Computed values

Measurements on WO3 (P21/c) find an electronic permittivity of 5 (300 K). Calculations on WO3 in P4/nmm with r2SCAN yield an ε∞ of 5.87. With r²SCAN+rVV10, we obtain for hexagonal GaAl₁₁O₁₇ in No. 194 a crystal density of 3.46 g/cm³, an E_hull (compound itself excluded from the hull) of 79 meV/atom and a cohesion energy of 6.37 eV per atom.